We ran GGA-PBEsol on a (1 0 0) slab of FeCoNi in I4mm (film thickness 3.7 Å) and found that its mean distance to the nearest neighbour is 2.320 Å, its distance between the film's outermost nuclei is 2.356 Å and its shortest distance between two atoms is 2.198 Å.

We ran WC on KCuMnS2 in I-4m2 and found that its largest spin moment on one atom is 4.267 μB.

When a (11-20) slab of Co3Ge2 in P-6m2 (film thickness 5.9 Å) is calculated with MACE-MPA-0 (machine-learned potential), the surface energy is 1.43 J/m².

We ran GGA-PBE on rock-salt ZrN and found that its density of states within about 0.2 eV of the Fermi level is 0.334 states/eV per atom and its mean Fermi velocity is 10.16 10⁵ m/s.

We ran RPBE on a neutral Sn interstitial in CoSn2 in I4/mcm (24-atom cell) and found that its density of states within about 0.4 eV of the Fermi level is 0.517 states/eV per atom.

When Ta2C in Fd-3m is calculated with MACE-MPA-0 (machine-learned potential), the energy of formation is -0.54 eV per atom. Experimentally, Ta2C (P-3m1) has a formation enthalpy of -51 kcal/mol (298 K).

We ran r²SCAN on Nb4TaC3N2 in Amm2 (remark: doubtful: it includes the strain energy of another functional's geometry) and found that its energy of formation is -0.73 eV per atom.

When Cs4BrCl3 in Im-3m is calculated with GGA-PBEsol, the longitudinal speed of sound in a polycrystal is 2.736 km/s, the transverse speed of sound in a polycrystal is 1.573 km/s and the elastic Debye temperature is 159.0 K.

When In8AsP3Sb4 in P3m1 is calculated with GGA-PBE, the theoretical band gap is 0.00 eV.

When Ti3Co3SiGe2 in P-6 is calculated with GGA-PBE, the density of states within about 0.4 eV of the Fermi level is 0.745 states/eV per atom.

When a neutral As-on-P antisite in Al2AsP in P-4m2 (32-atom cell, from the pure elements) is calculated with rSCAN (remark: doubtful: it includes the strain energy of another functional's geometry), the defect formation energy is 0.19 eV.

We ran HSE on the (100) surface of Li2VO2F in C2/m (8.8 Å film) and found that its theoretical band gap is 0.00 eV.